RbRuO$_3$ in R-3m, #166 | SevenNet-l3i5 (machine-learned potential) | formation energy -1.13 eV/atom
ordered In$_{0.25}$Al$_{0.75}$S in P6$_3$mc, #186, +3% biaxial strain in the (0001) plane, other dimensions held | HSE06+D3 | calculated smallest direct gap 2.663 eV | mean in-plane stress, positive in tension 3.531 GPa